First-principles data

Q: What does DFT (r2SCAN) give for the neutral boron interstitial (B(i)) in Ta3W2Mo3 in R-3m (supercell of 32 atoms)?
A: The largest atomic shift in the host crystal is 0.430 Å.

Task: estimate the rev-vdW-DF2 result for a 2D form of BiSF in P3m1 (3-layer stack).
Answer: calculated direct band gap 0.514 eV

Q: What does HSE12s give for a (1 0 0)-oriented surface of TaNb2Mo5 in I4/mmm (d_slab = 6.7 Å)?
A: The calculated E_gap is 0.00 eV.

Q: What does r2SCAN+D4 give for Be2HgZnS4 in Cm?
A: The calculated widest gap in the density of states around E_F is 2.200 eV and the calculated highest occupied to lowest unoccupied eigenvalue gap is 2.200 eV.

Task: estimate the r2SCAN+rVV10 result for a (10-11)-oriented surface of ZnIr2Sn2 in P-3m1 (d_slab = 12.4 Å).
Answer: electron work function 4.72 eV

Q: What does hybrid DFT (HSE06) give for palladium replacing titanium (Pd(Ti)) in ilmenite-type zinc metatitanate (substitution level 1/8)?
A: The lattice constant a is 5.074 Å, the c-axis lattice parameter is 13.93 Å, the average nearest-neighbor distance at the 6-coordinate dopant site is 1.993 Å and the volume change per atom is 0.367 %.

Task: estimate the rev-vdW-DF2 result for WTa2Ru5 in Fmm2.
Answer: density of electronic states g(E) within roughly 0.4 eV on either side of the Fermi level 0.871 states/eV per atom

Task: estimate the hybrid DFT (HSE06) result for a (100) film of Fe4Pd4Ni5 (about 9 Å thick (on the ordered crystal's own axes), with Mn for the outermost Fe) (remark: doubtful: the cells may be in different spin or electronic states, so their differences needn't come from the stated change).
Answer: density of electronic states g(E) within roughly 0.2 eV on either side of the Fermi level 0.270 states/eV per atom and spin polarization around the Fermi energy -43.32 %

Task: estimate the DFT (r2SCAN) result for BaSrGeSe4 in P21/m.
Answer: calculated widest gap in the density of states around E_F 2.012 eV and calculated highest occupied to lowest unoccupied eigenvalue gap 2.012 eV

Task: estimate the r2SCAN+SOC result for BaHfSe3 in Cmcm.
Answer: average electron effective mass 0.26 m_e

Q: What does DFT (r2SCAN) give for W2RuSe4 in P-1?
A: The cell volume per atom is 21.7 Å^3/atom.

Q: What does r2SCAN+rVV10 give for CdPbAsSb in Cc?
A: The density of electronic states g(E) within roughly 0.4 eV on either side of the Fermi level is 0.127 states/eV per atom.